DFT-PBE run on lithium silver chloride LiAg3Cl4 (space group P-43m) finished: electron effective mass = 0.39 m_e